Calculated properties

compound & space group & system & theory & result \\
\hline
(132) Sr13Rh2 surface & P-1, triclinic & Sr (out of Sr9Rh2) termination above 2 Sr, Sr8Rh2 (out of Sr9Rh2) and 2 Sr & r2SCAN meta-GGA & isotropic part of the surface stress tensor (positive for tension) 0.2 N/m \\
ZnAs2O4 & P21/c & F on O's site, site 4e at 0.5 0.24 0.69 & HSE06 hybrid DFT & ε(+/0) − E_v 3.20 eV; E_c − ε(+/0) 1.64 eV; ε(0/-) − E_v 3.61 eV; E_c − ε(0/-) 1.23 eV \\
CdBeS2 & I-42d & Cd on S's site & r2SCAN with HSE06 band edges & ε(2+/+) − E_v 2.19 eV; E_c − ε(2+/+) 1.34 eV; ε(+/0) − E_v 2.52 eV; E_c − ε(+/0) 1.01 eV; ε(0/-) − E_v 3.26 eV; E_c − ε(0/-) 0.27 eV \\
wurtzite ZnO & P63mc & Ag on Zn's site next to a vacancy of O & r2SCAN meta-GGA & binding energy ((Ag(Zn)-V(O))^2+ from Ag(Zn)^0 + V(O)^2+, positive means attraction) 0.83 eV; binding energy ((Ag(Zn)-V(O))^+ from Ag(Zn)^- + V(O)^2+, positive means attraction) 1.77 eV; binding energy ((Ag(Zn)-V(O))^- from Ag(Zn)^- + V(O)^0, positive means attraction) 1.76 eV \\